Computed values

Task: estimate the TASK result for interstitial H near the monoclinic ZrO2(001)/amorphous SiO2 interface (site in a-SiO2 at 0.7 Å from interface no. 1, bound to 1 O in the +1 state and to 1 Si in the -1 state) (remark: one site in one model; a metastable level in HSE06; the same calculation in HSE06 missed its lab check).
Answer: thermodynamic transition level ε(0/-1) referenced to the valence band maximum of monoclinic ZrO2 1.64 eV